Simulation summary

crystal & symmetry & theory & remark & alloy formation enthalpy from the P-3m1 parent compounds CaAl2Ge2 and CaSn2Ge2 [meV per atom] \\
\hline
monoclinic calcium aluminum tin germanide (Ca2Al3SnGe4) & No. 8 & PET-MAD-S 1.6 (machine-learned potential) & doubtful: the cell and its end members may not have kept one structure & 45.74 \\